Simulation summary

formula; symmetry; system; functional; remark; result
La2YPt4Ga3; C222, No. 21; aluminum substitutional on gallium (Al(Ga)) (8-fold site), 1 in 9; MACE-MPA-0 (machine-learned potential); doubtful; substitution energy -0.07 eV
V6IrAl; Pm-3, No. 200; neutral vanadium-on-iridium antisite defect, 32-atom cell, from the pure elements; DFT-HSE06; doubtful: it includes the strain energy of another functional's geometry; formation energy 2.48 eV
Hf2ZrIrN; Cmcm, No. 63; -; DFT-PBEsol; -; elastic Debye temperature 342.1 K
monoclinic InNbO4; -; ruthenium substitutional on indium (Ru(In)), 1 in 4; DFT-r2SCAN; -; calculated gap between filled and empty levels 0.700 eV
orthorhombic Cu2GeSe3; -; gold substitutional on germanium (Au(Ge)), 1 in 5; GAM; -; density of states within about 0.4 eV of the Fermi level 0.332 states/eV per atom
MnFe2Si; Fm-3m; Co substituting for Fe, 1 in 16; PBEsol+DMFT; -; "largest lasting moment of a d shell in the paramagnet 2.763 μB; largest instantaneous moment of a d shell 3.086 μB"
Pt3Pd2Zn4; P-3m1; neutral Zn vacancy (next to 3 Pd, 4 Pt and 1 Zn), 36-atom cell; TM; -; density of states within about 0.4 eV of the Fermi level 0.354 states/eV per atom
KAuCdS2; P2/c, No. 13; -; DFT-HSE06; -; volume 27.1 Å³/atom
YAuBi2; -; slab model of the (101) surface, about 8 Å thick ({112} on the underlying tetragonal axes), with P for the outermost Bi; DFT-r2SCAN; -; density of states within about 0.2 eV of the Fermi level 0.446 states/eV per atom
CuCd2GaS4; I-42m, No. 121; -; DFT-PBEsol; -; formation energy -0.60 eV/atom
FePt3Cu2; Cmmm, No. 65; -; DFT-PBEsol; -; bulk modulus 222 GPa
epsilon-FeSi-type NiSi; -; arsenic substitutional on nickel (As(Ni)), 1 in 16; WC; -; density of states within about 0.4 eV of the Fermi level 0.332 states/eV per atom
In4GaP3As2; Imm2, No. 44; -; DFT-PBEsol; -; bulk modulus 64 GPa
ZrCu2Zn; Fm-3m, No. 225; (110) facet, 10.8 Å film; HSE12s; -; calculated band gap 0.00 eV
MnCo3Ni6; P21/m, No. 11; -; DFT-r2SCAN; -; volume 10.9 Å³/atom
IrPt; P4/nmm, No. 129; (100) facet, 5.5 Å film; DFT-PBEsol; -; work function 5.64 eV
Pd2SbTe3; P-3, No. 147; neutral interstitial tellurium (Te(i)), 36-atom cell, from the pure elements; rev-vdW-DF2; doubtful: it includes the strain energy of another functional's geometry; formation energy 2.07 eV
BaIrPtGa2; P4/nmm; (100) surface, 6.6 Å film; DFT-PBEsol; -; surface energy 1.08 J/m2
Pd5AuIn6; P2/m, No. 10; neutral interstitial carbon atom (C(i)), 24-atom cell; DFT (LDA); -; density of states within about 0.4 eV of the Fermi level 0.298 states/eV per atom
FeTi2O5; Cmcm; (001) surface, 20.0 Å film; r²SCAN+rVV10; -; electron affinity 3.47 eV
Cs2MgCl4; I4/mmm; (001) surface, 8.4 Å film; DFT (LDA); -; surface energy 0.16 J/m2
MnCl2Br2; P-1, No. 2; bismuth substitutional on manganese (Bi(Mn)), 1 in 6; DFT-r2SCAN; -; "calculated widest gap near the Fermi level 0.274 eV; calculated gap between filled and empty levels 0.274 eV"
Ir3CoSi2; Pmc21, No. 26; -; DFT-PBEsol; without LO-TO splitting; highest zone-center phonon frequency 408 cm-1
YTiF6; Fm-3m, No. 225; (001) facet, 4.1 Å film; DFT-r2SCAN; -; "mean distance to the nearest neighbour 1.977 Å; distance between the film's outermost nuclei 3.670 Å; shortest distance between two atoms 1.835 Å"